[r2SCAN+D3(BJ)] Sn₂Ta₂S₇Se (P3m1, no. 156), neutral tantalum-on-tin antisite defect (site 2 of 2), 48-atom cell: mean outward shift of the defect site's first shell of neighbours = -0.080 Å, largest shift of a host atom = 0.103 Å
[PBEsol] Au₂GdSi₂ (P4/nmm, no. 129), neutral silicon-on-gold antisite defect (4-fold site), 30-atom cell: mean outward shift of the defect site's first shell of neighbours = -0.017 Å, largest shift of a host atom = 0.036 Å
[r²SCAN] Zn₂Cd₂MgO₅ (Cm, no. 8), neutral cadmium-on-zinc antisite defect, 30-atom cell: mean outward shift of the defect site's first shell of neighbours = 0.190 Å, largest shift of a host atom = 0.221 Å
[r²SCAN] Zn₂Sc (P6₃/mmc, no. 194), neutral scandium vacancy, 36-atom cell: mean outward shift of the defect site's first shell of neighbours = -0.027 Å, largest shift of a host atom = 0.349 Å
[r²SCAN] HgCd₃Se₂Te₂ (Pm, no. 6), neutral selenium vacancy (next to 3 Cd and 1 Hg), 32-atom cell: mean outward shift of the defect site's first shell of neighbours = -0.129 Å, largest shift of a host atom = 1.788 Å
[r²SCAN] Ga₈Ni₆Mg (R3̄, no. 148), neutral magnesium-on-gallium antisite defect (6-fold site), 30-atom cell: mean outward shift of the defect site's first shell of neighbours = 0.075 Å, largest shift of a host atom = 0.078 Å
[r²SCAN] V3WMo4 (P4/mmm), neutral V vacancy (site 2 of 3), 32-atom cell: mean outward shift of the defect site's first shell of neighbours = -0.042 Å, largest shift of a host atom = 0.042 Å
[r²SCAN] Zn₄YCa (Immm, no. 71), neutral calcium vacancy, 24-atom cell: mean outward shift of the defect site's first shell of neighbours = -0.069 Å, largest shift of a host atom = 0.123 Å
[r²SCAN] AlGa₅InAs₇ (R3m, no. 160), neutral arsenic vacancy (site 1 of 7), 42-atom cell (remark: doubtful: the cells may differ in a second way, such as a distortion that only some of them made, so their differences needn't come from the stated change): mean outward shift of the defect site's first shell of neighbours = -0.236 Å, largest shift of a host atom = 0.461 Å
[r²SCAN] ZrYSb (I4/mmm, no. 139), neutral yttrium vacancy, 30-atom cell: mean outward shift of the defect site's first shell of neighbours = -0.019 Å, largest shift of a host atom = 0.046 Å
[r²SCAN] Mo₃TiC₂N₂ (P6̄m2, no. 187), neutral molybdenum vacancy (next to 3 C and 3 N), 32-atom cell: mean outward shift of the defect site's first shell of neighbours = 0.058 Å, largest shift of a host atom = 0.376 Å
[r²SCAN] YAg7Al5 (C2), neutral Ag-on-Al antisite (site 3 of 3), 26-atom cell: mean outward shift of the defect site's first shell of neighbours = 0.035 Å, largest shift of a host atom = 0.142 Å
[r²SCAN] SbVO₄ (I4₁md, no. 109), neutral vanadium-on-antimony antisite defect, 24-atom cell: mean outward shift of the defect site's first shell of neighbours = 0.013 Å, largest shift of a host atom = 0.050 Å
[r²SCAN] VZrO₄ (P2/c, no. 13), neutral zirconium-on-vanadium antisite defect, 24-atom cell: mean outward shift of the defect site's first shell of neighbours = 0.104 Å, largest shift of a host atom = 0.179 Å
[r²SCAN] double perovskite NiMnSc₂O₆, neutral nickel vacancy, 40-atom cell (remark: not the ground state): mean outward shift of the defect site's first shell of neighbours = 0.046 Å, largest shift of a host atom = 0.335 Å
[r²SCAN] AuO (C2/c), neutral O vacancy, 32-atom cell: mean outward shift of the defect site's first shell of neighbours = -0.319 Å, largest shift of a host atom = 0.760 Å